First-principles data

Na<sub>3</sub>CmCl<sub>6</sub> (space group No. 146) | r2SCAN+rVV10 | calculated direct band gap 4.70 eV
K<sub>3</sub>Ba<sub>2</sub>RuO<sub>6</sub> (space group No. 12) | HSE06 | calculated direct band gap 2.97 eV
Na<sub>3</sub>NpCl<sub>6</sub> (space group No. 148) | HSE06 | calculated direct band gap 3.85 eV
C<sub>17</sub>H<sub>15</sub>NO<sub>3</sub> (space group No. 2) | r2SCAN+rVV10 | calculated direct band gap 3.33 eV
MgBeTe<sub>2</sub> (space group No. 122) | HSE06 | calculated direct band gap 2.86 eV | calculated E<sub>g</sub>^SOC 2.58 eV | calculated minimum direct band gap with spin-orbit coupling 2.58 eV
SrSnS<sub>3</sub> (space group No. 148) | HSE06 | calculated direct band gap 2.79 eV | calculated E<sub>g</sub>^SOC 2.58 eV | calculated minimum direct band gap with spin-orbit coupling 2.76 eV
C<sub>6</sub>H<sub>6</sub>KNaO<sub>7</sub> (space group No. 2) | HSE06 | calculated direct band gap 6.54 eV | calculated E<sub>g</sub>^SOC 6.50 eV
monoclinic Na2ZrGeSe4 (space group P2/m, #10) | HSE06 | calculated direct band gap 0.87 eV | calculated E<sub>g</sub>^SOC 0.72 eV
MgInAlF<sub>6</sub> (space group No. 149) | HSE06 | calculated direct band gap 5.12 eV | calculated E<sub>g</sub>^SOC 4.93 eV
K<sub>3</sub>NdHo<sub>2</sub>S<sub>6</sub> (space group No. 12) | HSE06 (remark: 4f levels left out) | calculated direct band gap 3.59 eV
KCeCoSe<sub>3</sub> (space group No. 63) | HSE06 | calculated direct band gap 1.52 eV
Rb<sub>3</sub>LaTm<sub>2</sub>S<sub>6</sub> (space group No. 12) | HSE06 (remark: 4f levels left out) | calculated direct band gap 3.65 eV
Ca<sub>3</sub>Ni<sub>2</sub>O<sub>7</sub> (space group No. 36) | HSE06 | calculated direct band gap 0.40 eV
Rb<sub>2</sub>Pb<sub>2</sub>TeO<sub>6</sub> (space group No. 12) | HSE06 | calculated direct band gap 2.59 eV | calculated E<sub>g</sub>^SOC 2.43 eV | calculated minimum direct band gap with spin-orbit coupling 2.43 eV
K<sub>2</sub>NpSbTe<sub>4</sub> (space group No. 10) | HSE06 | calculated direct band gap 1.50 eV
Rb<sub>2</sub>Pu<sub>2</sub>O<sub>5</sub> (space group No. 123) | r2SCAN+U | calculated direct band gap 1.30 eV | calculated E<sub>g</sub>^SOC 0.92 eV